Computed values

Ag2 Br1 Cs3 in P4/mmm, #123
functional: DFT-LDA
Hill-averaged shear modulus GH: 8.59 GPa
Young's modulus (Voigt–Reuss–Hill average): 21.81 GPa
elastic tensor component C11: 22.86 GPa
elastic tensor component C12: 11.85 GPa
elastic tensor component C13: 12.26 GPa
elastic tensor component C33: 23.35 GPa

F1 Ir1 S1 in R3m, #160
functional: optB88-vdW
volume: 15.7 Å³/atom

HfW2NbSi4 in Pm
functional: r2SCAN meta-GGA
average of the 7 shortest interatomic distances from the Nb site: 2.700 Å

Hf1 W3 in P4/mmm, #123
functional: LDA (VWN)
electronic DOS in a window of about ±0.2 eV centered on the Fermi energy: 0.802 states/eV per atom
mean magnitude of the group velocity on the Fermi surface: 5.857 10⁵ m/s